Computed values

Crystal; Space group; System; Theory; Remark; Surface formation energy [J/m^2]; experimental value
(105)-oriented Fe2Si2Y surface; I4/mmm; -; r2SCAN; -; 1.83; -
TiSn4O10; P-421m; (100) surface; r2SCAN; -; 1.33; -
Tb(SO3)F; P21/m; (010) surface; r2SCAN; -; 0.52; -
TlAgCdTe3; Cm; (51-2) surface; r2SCAN+rVV10; -; 0.35; -
K2ZnBr4; P21/m; (100) surface; r2SCAN+rVV10; -; 0.25; -
(010)-oriented HgSeSn surface; Cmme; -; r2SCAN+rVV10; -; 0.38; -
Hf2Ta2Al3; P6/mmm; (21-31) surface; r2SCAN; -; 2.24; -
(321)-oriented InPd4Sc3 surface; Im-3m; -; r2SCAN; -; 1.26; -
(120)-oriented hollandite O2Ti surface; -; -; r2SCAN; -; 0.53; O2Ti (rutile, P42/mnm): mean surface energy = 2.2 J/m² (calorimetry)
(10-17)-oriented KO2Sc surface; R-3m; -; r2SCAN; -; 0.75; -
(10-11)-oriented As2O8Pb3 surface; R-3m; -; r2SCAN; perhaps lowered by a distortion; 0.30; -
rock-salt MnO; Fm-3m; (110) surface; r2SCAN+U+rVV10; -; 1.01; -